tetragonal LaRu2C2 (I4/mmm, tetragonal) by r²SCAN => density 8.26 g/cm^3, ΔE vs. competing phases 162 meV/atom, cohesive energy 6.42 eV atom⁻¹, N(E_F) 0.42 per eV per atom
monoclinic Ca5As4P4 (C2/m, monoclinic) by r2SCAN+rVV10 => density 3.38 g/cm^3, ΔE vs. competing phases -4 meV/atom, cohesive energy 3.94 eV atom⁻¹
chalcopyrite LISe by r²SCAN => density 4.41 g/cm^3, ΔE vs. competing phases -72 meV/atom, cohesive energy 3.31 eV atom⁻¹ [lab value: LiInSe2 (orthorhombic, Pna21): density = 4.47 g/cm³]
β-Si3N4 (P63/m) by r²SCAN => density 3.20 g/cm^3, ΔE vs. competing phases -500 meV/atom, cohesive energy 6.02 eV atom⁻¹ [lab value: density = 3.2 g/cm³ (β, whisker); Si3N4 (α, P31c): cohesive energy = 3993.2 kJ/mol]
monoclinic Ho5S7 (C2/m, monoclinic) by r²SCAN => density 6.48 g/cm^3, ΔE vs. competing phases 5 meV/atom, N(E_F) 0.11 per eV per atom
orthorhombic SnGeO4 (Cmmm, orthorhombic) by r²SCAN => density 6.62 g/cm^3, ΔE vs. competing phases 51 meV/atom, cohesive energy 4.88 eV atom⁻¹
orthorhombic CaAgVO4 (Pnma, orthorhombic) by r²SCAN => density 4.52 g/cm^3, ΔE vs. competing phases -6 meV/atom, cohesive energy 5.41 eV atom⁻¹
monoclinic CdZnAlSbTe2 (Cm, monoclinic) by r²SCAN => density 5.21 g/cm^3, ΔE vs. competing phases 18 meV/atom, cohesive energy 2.65 eV atom⁻¹